We ran DFT-PBEsol on the W impurity on the (100) surface of copper (Cu) [#225] (unreconstructed, with the step along [011], on the vicinal (9 -1 1) surface with terraces 11.4 Å wide, one W per 7.6 Å of step, with W in place of a step-edge Cu atom) and found that its μ(W) is 1.0 μB. We ran DFT-PBEsol on the W impurity on the (110) surface of molybdenum (Mo) [#229] (unreconstructed, with the step along [1-11], on the vicinal (5 4 -1) surface with terraces 11.5 Å wide, one W per 8.1 Å of step, with W in place of a top-layer Mo atom in the terrace's middle) and found that its μ(W) is 0.0 μB.